According to DFT-r2SCAN, chalcopyrite LiInSe₂ has a depth of absorption at 30.4 nm by TDDFT of 65.3 nm, a depth of absorption at 58.4 nm by TDDFT of 25.6 nm, a reflectance at 30.4 nm by TDDFT of 0.07 %, a reflectance at 58.4 nm by TDDFT of 2.6 % and a depth of absorption at 30.4 nm over that at 58.4 nm of 2.5. According to DFT-r2SCAN, Bi₂MoO₆ (space group Cmce) has a depth of absorption at 30.4 nm by TDDFT of 13.8 nm, a depth of absorption at 58.4 nm by TDDFT of 9.5 nm, a reflectance at 30.4 nm by TDDFT of 0.77 % and a reflectance at 58.4 nm by TDDFT of 8.2 %. According to DFT-r2SCAN, CoRu (space group Pmma) has a depth of absorption at 30.4 nm by TDDFT of 18.3 nm, a depth of absorption at 58.4 nm by TDDFT of 4.9 nm, a reflectance at 30.4 nm by TDDFT of 1.16 % and a reflectance at 58.4 nm by TDDFT of 19.0 %. According to DFT-r2SCAN, LaAgAl₆ (space group P4/mmm) has a depth of absorption at 30.4 nm by TDDFT of 56.2 nm, a depth of absorption at 58.4 nm by TDDFT of 28.5 nm, a reflectance at 30.4 nm by TDDFT of 0.27 % and a reflectance at 58.4 nm by TDDFT of 1.6 %.